Calculated properties

Crystal	Symmetry	System	Method	Remark	Result
TaN	P-6m2	free-standing 3.03 nm thick (0001) film, 21 atomic layers, both faces Ta-terminated	DFT (r2SCAN)	not checked against measurements; magnetic here, unlike the bulk, perhaps spuriously	excess energy with respect to bulk at 0 K with metallic tantalum as the reference for surplus atoms 0.148 eV per atom; nominal-area surface energy γ (0 K, excess atoms at the chemical potential of bulk Ta metal) 3.34 J m⁻²
polar orthorhombic Hf0.75Zr0.25O2 (space group 29) with a cation-site Ti fraction of 6.25%	-	stress-free, one quasi-random Hf23Zr7Ti2O64 cell, single domain, axis 1 the long one and 3 along the polarization as counted from fluorite	DFT-LDA	not checked against measurements	piezoelectric coefficient e33 -1.59 C/m²; piezoelectric coefficient e31 -1.57 C/m²; piezoelectric coefficient e32 -1.59 C/m²; piezoelectric coefficient e15 -0.26 C/m²; piezoelectric coefficient e24 0.78 C/m²
isolated Os adatom on W(110)	-	-	DFT (PBEsol)	the same calculation in r2SCAN+rVV10 missed its lab check on metal adatoms	energy change on adsorbing an isolated atom on the surface (negative if bound) -8.724 eV
the aqueous oxidation of the Ge-H bond of Ge(GeH3)2F-H (a cluster model of germanium) by peracetic acid	-	3 further explicit waters, etchant at 1 mol/L, multistep oxidation	ωB97M-V/C-PCM//B3LYP-D4	this method missed its lab check; probably too high, as this functional overestimates saddles with a long O-O bond	Gibbs energy of the second transition state relative to the separated reactants (Ge-O forms, H-O forms, Ge-H breaks and O-O breaks, 25 °C) 130.9 kJ/mol